Compound, System, Functional, Remark, Isotropic part of the ²⁹Si hyperfine tensor [MHz], Anisotropic ²⁹Si hyperfine constant b (A∥ = a + 2b) [MHz]
4H-SiC, "N-Ti pair (N_i–Ti_Si), 4H polytype, charge 0, spin 1/2, on the quasi-cubic site of Si, about Cs symmetry, nucleus: Si with 4 C at 1.85 to 1.90 Å, 4.14 Å from the atom with the most spin, mean of 2 alike", DD-PBE0 on HSE06 geometries, the isotropic part lacks core polarization, -9.49, -1.55